Computed values

crystal & space group & system & theory & result \\
\hline
orthorhombic TiMoSe$_4$ & Cmmm & - & r²SCAN & near-Fermi-level density of states (DOS, window half-width ≈ 0.2 eV) 0.758 states/eV per atom \\
trigonal SnCdS & P3m1 & -1.2% (0001) biaxial strain & LAK & near-Fermi-level density of states (DOS, window half-width ≈ 0.2 eV) 0.317 states/eV per atom; mean carrier speed at the Fermi energy 7.485 10⁵ m/s \\
tetragonal Ga$_2$ZnIr$_2$Co$_2$Ru & P4mm & - & HISS & near-Fermi-level density of states (DOS, window half-width ≈ 0.2 eV) 0.372 states/eV per atom; spin polarisation near the Fermi level -30.47 %; max. atomic spin moment m$_s$ 1.927 Bohr magnetons \\
orthorhombic VTiGe$_4$ & F222 & +0.8% (001) biaxial strain & optB88-vdW & near-Fermi-level density of states (DOS, window half-width ≈ 0.2 eV) 0.471 states/eV per atom \\